First-principles data

Formula  Case  Functional  Remark  Result
(101)-oriented alpha-cristobalite SiO2 with a silanol number of 4.9 OH/nm2 (all single silanols)  reaction Ge-O-H* + SiCl4 → Ge-O-SiCl3* + HCl (next cycle's ligand exchange; following O-H* + GeCl4 → O-GeCl3* + HCl and then O-GeCl3* + H2O → O-GeCl2(OH)* + HCl and then O-GeCl2(OH)* + H2O → O-GeCl(OH)2* + HCl and then O-GeCl(OH)2* + H2O → O-Ge(OH)3* + HCl; the grafted Ge is bonded to one O of the surface), 1.63 nm² cell  transition-state theory on r2SCAN+rVV10  this method missed its lab check on barriers; a lower path may exist  log10(k/s⁻¹) from the adsorbed state at 300 °C 5.1; log10(k/s⁻¹) from the adsorbed state at 400 °C 6.1
Ge(111), with one H on each top Ge atom  etch step (*Ge)GeBr3 → *GeBr + GeBr2(g) (GeBr2 leaving), 1.25 nm² cell  transition-state theory on r2SCAN+rVV10  this method missed its lab check on barriers  log10 of the barrier-crossing rate constant in s⁻¹ at 25 °C -4.7; log10 of the barrier-crossing rate constant in s⁻¹ at 250 °C 2.8; log10 of the barrier-crossing rate constant in s⁻¹ at 600 °C 6.8
(110) surface of silicon with every outermost atom terminated by a single hydrogen atom  etch step (*Si)SiCl3 → *SiCl + SiCl2(g) (SiCl2 leaving; once the site has reacted with 2 HCl), 1.25 nm² cell  transition-state theory on HSE06-D3(BJ)//r2SCAN+rVV10 with a ωB97M-V cluster correction  r2SCAN+rVV10 missed its lab check on barriers; a higher saddle may lie on the way; a lower path may exist; other bonds change too  log10 of the barrier-crossing rate constant in s⁻¹ at 25 °C 2.0; log10 of the barrier-crossing rate constant in s⁻¹ at 250 °C 6.6; log10 of the barrier-crossing rate constant in s⁻¹ at 600 °C 9.1